Calculated properties

[PBEsol ΔSCF on r²SCAN+rVV10 geometries] bare, unpassivated (0001) surface of the α polymorph of Al₂O₃, surface Al atom (bonded to 2 O, and to 2 F of the adsorbate; 0.9 Å above the adsorbate-free surface's top heavy atom) beside the adsorbed product of the step MoF6 → MoF5* + F*, coverage = 0.73/nm2 (remark: its lab check passed, but had no case like this; its calibration, in a metal, may not carry over; the product may have lower forms): core-level Al 2p3/2 binding energy (from the vacuum level of the adsorbate-free surface, calibrated to one measured line) = 78.68 eV